| Crystal | Space group | Functional | Density of states at the Fermi level [per eV per atom] |
|---|---|---|---|
| BaScAs | #129 | r²SCAN+rVV10 | 0.73 |
| Ca2CoNi3As4 | #115 | r2SCAN meta-GGA | 0.43 |